r2SCAN with a full core hole predicts that an O atom (neighbours Ga at 1.82 Å (which has 4 O), Ga at 1.88 Å (4 O), In at 2.23 Å (6 O); 1.76 Å from the defect) at an O vacancy (charge +2; the missing O was bonded to 1 In and 2 Ga; nearest metals Ga at 1.9 Å, Ga at 2.3 Å, In at 2.5 Å, In at 3.0 Å and Ga at 3.2 Å) in amorphous InGaZnO_x (In/Ga/Zn molar ratio 2/3/1) (broadening width 1 eV, energies corrected to reproduce the experimental peak in ZnO) (remark: such values missed their lab check; a learned potential made the glass) has an onset of the O K-edge absorption (where the cross-section reaches 0.25 Mb) of 532.57 eV, a centroid of the O K-edge absorption (over 528 to 548 eV) of 538.40 eV, a peak energy of the O K-edge absorption (1st of 3 peaks) of 535.0 eV, a peak energy of the O K-edge absorption (2nd of 3 peaks) of 537.5 eV and a peak energy of the O K-edge absorption (3rd of 3 peaks) of 540.6 eV.
r2SCAN with half a core hole predicts that an O atom (of a hydroxyl; neighbours Ga at 1.81 Å (which has 4 O), Zn at 1.98 Å (4 O); H at 0.966 Å; 0.97 Å from the defect) at interstitial H (charge +1; as a hydroxyl; nearest metals Ga at 2.4 Å, Zn at 2.6 Å, Ga at 3.2 Å, In at 3.2 Å and Ga at 3.4 Å) in low-density amorphous InGaZnO$_{4}$ (4.75 g/cm³) (broadening width 1 eV, energies corrected to reproduce the experimental peak in ZnO) (remark: such values missed their lab check; a learned potential made the glass; includes a lasting rearrangement of the glass) has an onset of the O K-edge absorption (where the cross-section reaches 0.25 Mb) of 534.74 eV, a centroid of the O K-edge absorption (over 528 to 548 eV) of 540.38 eV, a peak energy of the O K-edge absorption (1st of 2 peaks) of 539.0 eV and a peak energy of the O K-edge absorption (2nd of 2 peaks) of 547.1 eV.